Computed values

We ran r²SCAN+U on barium yttrium tungsten oxide (Ba2YWO6) (C2/m, No. 12) and found that its electron effective mass at 7° from the normal to the ab plane is 0.52 m_0 and its me* (7° from [100]) is 0.54 m_0.
We ran r²SCAN+SOC on Rb2LiCrCl6 (P-3m1) and found that its anisotropy constant K is 0.0030 MJ/m³ and its magnetocrystalline anisotropy energy is 0.0045 meV per magnetic atom.